Within HSE06@PBE, Ta$_{2}$O$_{5}$ (tantala) (Cmmm, orthorhombic) is found to have a calculated VBM–CBM gap of 3.94 eV. Experimentally, Ta2O5 (phase not stated) has a band gap of 4.0 eV (n-type). Within PBE0@PBE, GeSi$_{3}$ (Pmn2$_{1}$, orthorhombic) is found to have a calculated VBM–CBM gap of 1.57 eV. Within GW (G0W0@PBE), In2AlP3 (P3m1) is found to have a calculated VBM–CBM gap of 1.69 eV. In$_{2}$Ga$_{2}$AlSb$_{5}$ (C222$_{1}$, orthorhombic) was studied in DFT-r2SCAN, where its calculated VBM–CBM gap equals 0.38 eV.